Computed values

HfZr₃Ti₂N₆ (Cm) (+1% equibiaxial strain in (001), other strain components zero) was studied in PBEsol, where its theoretical band-gap energy equals 0.00 eV.